DFT results

r2SCAN+rVV10 run on Ge(100)-(2×1) with two H atoms per dimer, one at each end, F atom (in ClFH; bonded to Cl) of reacted ClF3 (split into ClF (on H) and 2 × F (on Ge)), adsorbed at a surface density of 0.78 × 10¹⁴ per cm² (remark: other products may be lower) finished: F-Cl bond distance = 1.79 Å, perpendicular height above the outermost heavy atom of the adsorbate-free substrate = 3.6 Å